Calculated properties

According to PBEsol, tetragonal CaY₂InO [P4/mmm] has a lowest Γ-point phonon frequency excluding acoustic modes (imaginary reported as negative) of 114.1 cm^-1, a phonon-limited basal-plane resistivity at room temperature of 22.76 uOhm cm, a phonon resistivity ρ_ph parallel to c at room temperature of 34.51 uOhm cm, an electron-phonon coupling constant λ of 0.195 and a mean free path of electrons at room temperature of 10.06 nm. According to PBEsol, tetragonal ordered Hf₀.₅Zr₀.₅Mo [P4/mmm] has a density of states within about 0.2 eV of the Fermi energy of 1.599 states/eV per atom, an average band velocity magnitude at E_F of 4.125 10⁵ m/s, a free-carrier plasma energy averaged over all directions of 8.025 eV, an ab-plane unscreened plasma frequency of 7.960 eV, a Drude plasma frequency for light polarized along c of 8.152 eV and a ⟨ρλ⟩ (orientational average) of 4.244 10⁻¹⁶ Ω m². At the OFR2 level, trigonal Y₃Zr₂N₄ [P-3m1] shows a formation energy of -1.76 eV/atom. According to DD-r2SCANH, Zr2TiS3H3Br3 [Cm] has a calculated electronic band gap of 2.39 eV. At the HSE06 level, triclinic Mg₂Au₄Se₃S₅ [P1] shows a calculated electronic band gap of 1.13 eV. According to PET-OMat-S (machine-learned potential), TiAl3-type NbGa₃ (+0.8% uniaxial strain parallel to [001]) has a lowest Γ-point phonon frequency excluding acoustic modes (imaginary reported as negative) of 86.70 cm^-1. At the MACE-MPA-0 (machine-learned potential) level, monoclinic Ru₅PtAl₆ [C2/m] shows an incompressibility of 215 GPa. According to WC, orthorhombic Cs₂NaLiZn₂Se₄ [C222] has a hole effective mass (harmonic mean over directions) of 0.557 mₑ. According to Stillinger-Weber (force field), orthorhombic Hg₃CdS₂Se₂ [Cmm2] has a lowest Γ-point phonon frequency excluding acoustic modes (imaginary reported as negative) of 69.36 cm^-1. At the MACE-MPA-0 (machine-learned potential) level, orthorhombic WAu₅ [Cmmm] shows a formation energy of 0.36 eV/atom. At the r2SCAN+rVV10 level, orthorhombic Mg₃SSe₂ [Immm] (+2% biaxial strain in (001), no Poisson relaxation) shows an E(ε) − E(0) of 8.113 meV atom⁻¹ and a mean in-plane stress σ_∥ (positive = tensile) of 3.292 GPa. At the EAM (force field) level, tetragonal MgTaPd₆ [P4/mmm] shows a volume per atom of 16.0 Å³/atom.